First-principles data

Crystal & Space group & System & Method & Remark & Result \\
\hline
wurtzite AlN & - & vacancy-hydrogen pair (Vac$_{\mathrm{Al}}$–H$_{\mathrm{i}}$), most stable geometry for each charge state & DD-r²SCAN & not checked against measurements & minimum eigenvalue of the elastic dipole tensor P(q = -1), electron chemical potential at the VBM (positive for a defect that expands the host) -3.8 eV; middle eigenvalue of the elastic dipole tensor, charge state -1, E$_F$ at the valence band maximum (positive for lattice expansion) 8.5 eV; highest principal component of the elastic dipole tensor, P$_{max}$ (charge state -1, Fermi level at the valence band maximum, positive for expansion of the host) 10.2 eV \\
wurtzite GaN & P63mc & vacancy of Ga next to interstitial H, in its lowest form at each charge & HSE06 hybrid DFT & not checked against measurements & minimum eigenvalue of the elastic dipole tensor P(q = -1), electron chemical potential at the VBM (positive for a defect that expands the host) 1.2 eV; middle eigenvalue of the elastic dipole tensor, charge state -1, E$_F$ at the valence band maximum (positive for lattice expansion) 2.1 eV; highest principal component of the elastic dipole tensor, P$_{max}$ (charge state -1, Fermi level at the valence band maximum, positive for expansion of the host) 5.5 eV \\
beta-SiC & - & arsenic interstitial (As$_{\mathrm{i}}$), lowest-energy structure on the migration pathway & DFT (PBEsol) & a rival form or path lies close; not checked against measurements & minimum eigenvalue of the elastic dipole tensor P(q = +1), electron chemical potential at the VBM (positive for a defect that expands the host) 30.3 eV; middle eigenvalue of the elastic dipole tensor, charge state +1, E$_F$ at the valence band maximum (positive for lattice expansion) 33.5 eV; highest principal component of the elastic dipole tensor, P$_{max}$ (charge state +1, Fermi level at the valence band maximum, positive for expansion of the host) 48.2 eV \\
Ga1 In1 O4 Zn1 & P2/m & lithium at the zinc position (Li$_{\mathrm{Zn}}$), ordered cation sublattice, most stable configuration taken separately for each charge state & DD-r²SCAN & the supercell may bias an open shell's anisotropy; not checked against measurements & P$_{min}$ (q = 0), lowest principal value of the elastic dipole tensor P$_{ij}$ (P > 0 for expansion) -2.2 eV; median of the three elastic dipole tensor eigenvalues for the defect with charge 0 (positive when the crystal tends to expand) -0.8 eV; largest principal value of the elastic dipole tensor in charge state 0 (positive for lattice expansion) 0.9 eV \\
monoclinic HfO$_2$ & - & magnesium-vacancy pair (Mg$_{\mathrm{Hf}}$–Vac$_{\mathrm{O}}$), most stable geometry for each charge state & DD-r²SCAN & not checked against measurements & minimum eigenvalue of the elastic dipole tensor P(q = -2), electron chemical potential at the VBM (positive for a defect that expands the host) -4.6 eV; middle eigenvalue of the elastic dipole tensor, charge state -2, E$_F$ at the valence band maximum (positive for lattice expansion) -2.1 eV; highest principal component of the elastic dipole tensor, P$_{max}$ (charge state -2, Fermi level at the valence band maximum, positive for expansion of the host) 7.0 eV \\
diamond cubic Si & Fd$\bar{3}$m & nickel interstitial (Ni$_{\mathrm{i}}$), lowest-energy structure on the migration pathway & HSE06 hybrid DFT & a rival form or path lies close; the same calculation in r2SCAN missed its lab check & P$_{min}$ (q = 0), lowest principal value of the elastic dipole tensor P$_{ij}$ (P > 0 for expansion) 2.3 eV; median of the three elastic dipole tensor eigenvalues for the defect with charge 0 (positive when the crystal tends to expand) 2.3 eV; largest principal value of the elastic dipole tensor in charge state 0 (positive for lattice expansion) 4.1 eV \\
C54 TiSi$_2$ & Fddd & tin at the silicon position (Sn$_{\mathrm{Si}}$) & RPBE & not checked against measurements & lowest principal value of the force dipole tensor (positive when it dilates the crystal) 8.2 eV; middle principal value of the elastic dipole tensor P$_{ij}$ (positive = expands the crystal) 9.9 eV; largest eigenvalue of the defect force-dipole tensor (positive when the defect expands the lattice) 10.1 eV \\
ordered Hf$_{0.5}$Zr$_{0.5}$O$_2$ & Pc & fluorine interstitial (F$_{\mathrm{i}}$), atomically ordered alloy, minimum-energy site along the migration pathway & HSE06 hybrid DFT & a rival form or path lies close; not checked against measurements & minimum eigenvalue of the elastic dipole tensor P(q = -1), electron chemical potential at the VBM (positive for a defect that expands the host) 2.4 eV; middle eigenvalue of the elastic dipole tensor, charge state -1, E$_F$ at the valence band maximum (positive for lattice expansion) 7.6 eV; highest principal component of the elastic dipole tensor, P$_{max}$ (charge state -1, Fermi level at the valence band maximum, positive for expansion of the host) 14.3 eV \\